Task: estimate the hybrid DFT (HSE06) result for MgYPd (space group P63/mmc) (remark: doubtful: it includes the strain energy of another functional's geometry).
Answer: ΔEf -0.71 eV atom⁻¹

Q: What does r2SCAN-L give for Zr4GaSiC2 (space group P-6m2)?
A: The ΔEf is -0.82 eV atom⁻¹.

Q: What does DFT-PBEsol give for Co2PtGeSi2 (space group P4/mmm)?
A: The ΔEf is -0.30 eV atom⁻¹.

Q: What does DFT (r2SCAN) give for In4PAs2Sb (space group P-4m2)?
A: The ΔEf is -0.32 eV atom⁻¹.

Task: estimate the hybrid DFT (HSE06) result for LiCd2InTe4 (space group I-42m) (remark: doubtful: it includes the strain energy of another functional's geometry).
Answer: ΔEf -0.68 eV atom⁻¹

Task: estimate the hybrid DFT (HSE06) result for Sn4Si7C (space group Pm) (remark: doubtful: it includes the strain energy of another functional's geometry).
Answer: ΔEf 0.36 eV atom⁻¹

Task: estimate the DFT-PBEsol result for Ti2MnAu2CoAl2 (space group P-4m2) (remark: doubtful).
Answer: ΔEf -0.38 eV atom⁻¹

Q: What does SCAN+rVV10 give for LiNbPt2 (space group P4/mmm)?
A: The ΔEf is -0.80 eV atom⁻¹.

Q: What does MACE-MPA-0 (machine-learned potential) give for TaNbRu2Ir4 (space group Pmm2)?
A: The ΔEf is -0.51 eV atom⁻¹.

Task: estimate the SevenNet-0+D3(BJ) (machine-learned potential) result for Cs2CdS2 (space group Ibam).
Answer: ΔEf -1.07 eV atom⁻¹

Q: What does DFT (r2SCAN) give for NbCo2NiSi5 (space group P3m1)?
A: The ΔEf is -0.43 eV atom⁻¹.

Task: estimate the PET-OMAD-S (machine-learned potential) result for Nb8Au (space group I4/mmm).
Answer: ΔEf -0.04 eV atom⁻¹

Task: estimate the PET-MAD-S 1.6+D3(BJ) (machine-learned potential) result for Lu3CuSiSe7 (space group P63).
Answer: ΔEf -1.44 eV atom⁻¹

Q: What does DFT (r2SCAN) give for Ta4NbGa3 (space group I4/mmm)?
A: The ΔEf is -0.18 eV atom⁻¹.

Task: estimate the rev-vdW-DF2 result for SO2 (space group P21).
Answer: ΔEf -1.17 eV atom⁻¹

Task: estimate the rVV10 result for C4HP5 (space group P21/c).
Answer: ΔEf 0.52 eV atom⁻¹